DFT results

TlYTe2 in R-3m by r2SCAN+rVV10 → theoretical density 6.65 g/cm³, energy relative to competing phases -54 meV/atom, E_coh per atom 4.15 eV atom⁻¹ [measured: density = 6.49 g/cm³ (α-NaFeO2 type, X-ray density)]
ScPt2Pb in Fm-3m by r2SCAN → theoretical density 14.24 g/cm³, E_coh per atom 5.27 eV atom⁻¹, density of states at the Fermi energy 0.466 per eV per atom
Ti2Zn5Ge in Pbam by r2SCAN → theoretical density 7.03 g/cm³, energy relative to competing phases -29 meV/atom, E_coh per atom 2.90 eV atom⁻¹, density of states at the Fermi energy 0.38 per eV per atom
TiPo in P63/mmc by r2SCAN → theoretical density 8.14 g/cm³, energy relative to competing phases 141 meV/atom, E_coh per atom 3.81 eV atom⁻¹, density of states at the Fermi energy 0.69 per eV per atom
Zn26GaS27 in F-43m by r2SCANh → theoretical density 4.10 g/cm³, energy relative to competing phases 33 meV/atom
AgIn8 in I4/mmm by r2SCAN → theoretical density 7.60 g/cm³, E_coh per atom 2.43 eV atom⁻¹, density of states at the Fermi energy 0.43 per eV per atom
orthorhombic BeSiN2 in Pna21 by r2SCAN → theoretical density 3.24 g/cm³, energy relative to competing phases -145 meV/atom, E_coh per atom 5.90 eV atom⁻¹ [measured: density = 3.24 g/cm³ (298 K, X-ray)]
YGeTe3 in C2/m by r2SCAN+rVV10 → theoretical density 5.71 g/cm³, energy relative to competing phases 117 meV/atom, E_coh per atom 3.94 eV atom⁻¹, density of states at the Fermi energy 0.34 per eV per atom
Hg2Tl7 in C2/m by r2SCAN+rVV10 → theoretical density 12.04 g/cm³, energy relative to competing phases 11 meV/atom, E_coh per atom 2.00 eV atom⁻¹, density of states at the Fermi energy 0.47 per eV per atom
Pd5CdSe in P4/mmm by r2SCAN → theoretical density 10.46 g/cm³, energy relative to competing phases -30 meV/atom, E_coh per atom 3.76 eV atom⁻¹, density of states at the Fermi energy 0.34 per eV per atom
tin dioxide in P3221 by r2SCAN → theoretical density 4.98 g/cm³, energy relative to competing phases 421 meV/atom, E_coh per atom 4.43 eV atom⁻¹ [measured: SnO2 (P42/mnm): density = 6.99 g/cm³, cohesive energy = 1381.1 kJ/mol, or 4.7714 eV per atom (atomisation enthalpy at 298 K)]
ordered In0.5Al0.5N in Pna21 by r2SCAN → theoretical density 5.54 g/cm³, energy relative to competing phases 14 meV/atom, E_coh per atom 4.74 eV atom⁻¹
CsKSnBi in Pbcm by r2SCAN+rVV10 → theoretical density 5.10 g/cm³, energy relative to competing phases 24 meV/atom, E_coh per atom 2.39 eV atom⁻¹, density of states at the Fermi energy 0.23 per eV per atom
TiGe in Pnma by r2SCAN → theoretical density 6.28 g/cm³, energy relative to competing phases 35 meV/atom, E_coh per atom 4.91 eV atom⁻¹, density of states at the Fermi energy 0.22 per eV per atom [measured: TiGe (orthorhombic, Pmm2): density = 5.86 g/cm³]
TlBi2Te4 in R-3m by r2SCAN+rVV10 → theoretical density 7.92 g/cm³, energy relative to competing phases 56 meV/atom, E_coh per atom 2.73 eV atom⁻¹, density of states at the Fermi energy 0.65 per eV per atom
Ni4AlGe3 in Cm by r2SCAN → theoretical density 7.57 g/cm³, energy relative to competing phases 51 meV/atom, E_coh per atom 4.55 eV atom⁻¹, density of states at the Fermi energy 0.46 per eV per atom
3R-tantalum disulfide by r2SCAN+rVV10 → theoretical density 6.91 g/cm³, energy relative to competing phases -12 meV/atom, E_coh per atom 6.00 eV atom⁻¹, density of states at the Fermi energy 0.59 per eV per atom [measured: TaS2 (hexagonal, P63/mmc): density = 6.86 g/cm³; TaS2 (phase not stated): cohesive energy = 5.87 eV per atom]
LiBeP in P4/nmm by r2SCAN → theoretical density 1.99 g/cm³, energy relative to competing phases -127 meV/atom, E_coh per atom 3.59 eV atom⁻¹ [measured: density = 1.98 g/cm³ (anti-PbFCl type)]
Ti4NiBi2 in I4/mcm, treated as non-magnetic by r2SCAN → theoretical density 8.22 g/cm³, E_coh per atom 4.32 eV atom⁻¹, density of states at the Fermi energy 0.96 per eV per atom
Heusler Ni2HfAl in Fm-3m by r2SCAN → theoretical density 9.72 g/cm³, energy relative to competing phases 17 meV/atom, E_coh per atom 5.45 eV atom⁻¹, density of states at the Fermi energy 0.67 per eV per atom
Sr4Sn11MoO16 in P1 by r2SCANh → theoretical density 5.62 g/cm³, energy relative to competing phases 198 meV/atom
Hf2Mn3Ni in R-3m by r2SCAN → theoretical density 10.39 g/cm³, energy relative to competing phases 13 meV/atom, E_coh per atom 4.77 eV atom⁻¹, density of states at the Fermi energy 0.66 per eV per atom
Pb31SnSe32 in Pm-3m by r2SCAN+rVV10 → theoretical density 8.15 g/cm³, energy relative to competing phases 2 meV/atom, E_coh per atom 3.57 eV atom⁻¹
Ho5CoSb2 in Pnma by r2SCAN+rVV10 → theoretical density 9.24 g/cm³, energy relative to competing phases -23 meV/atom, density of states at the Fermi energy 0.55 per eV per atom